{"compound": "RbIF (101) surface", "space_group": "I4/mmm", "system": "d_slab = 8.1 Å", "method": "DFT-LDA", "remark": "doubtful: it includes the strain energy of another functional's geometry", "surface energy per unit area [J/m^2]": 0.19}
{"compound": "MnI4", "space_group": "P-1", "method": "SOGGA11", "remark": "doubtful: the moment doesn't fit the electron count, so bands are partly filled on this k-mesh", "maximum local spin moment [μ_B]": 3.105}
{"compound": "SrMg₅SeS₅", "space_group": "P1", "method": "HSE06 hybrid DFT", "crystallographic density Dx [g/cm³]": 3.165, "mean nearest-neighbour distance [angstrom]": 2.575, "length of lattice vector a [angstrom]": 6.586, "cell parameter along the b axis [angstrom]": 6.601, "unit-cell parameter c [angstrom]": 6.614, "average distance from Se to its 6 nearest neighbors [angstrom]": 2.754}
{"compound": "Hf₂ZrNbN₄ (112̄0) surface", "space_group": "R3̄m", "system": "d_slab = 6.3 Å", "method": "HSE06 hybrid DFT", "computed band gap [eV]": 0.00}
{"compound": "Nb₂RhAu₂", "space_group": "Immm", "method": "SevenNet-l3i5 (machine-learned potential)", "remark": "without LO-TO splitting", "highest optical phonon frequency at Γ [cm⁻¹]": 218}
{"compound": "Ti₂TaW₂Mo₄ (100) surface", "space_group": "C2/m", "system": "d_slab = 12.7 Å", "method": "DFT-LDA", "work function φ [eV]": 4.07}
{"compound": "Hf5Pt3", "space_group": "P63/mcm", "method": "HSE06 hybrid DFT", "density of states within about 0.4 eV of the Fermi energy [states/eV per atom]": 0.569}
{"compound": "VW", "space_group": "Pm-3m", "system": "neutral W vacancy, 32-atom cell, W-rich", "method": "HSE06 hybrid DFT", "remark": "doubtful: it includes the strain energy of another functional's geometry", "ΔEf [eV]": 4.01}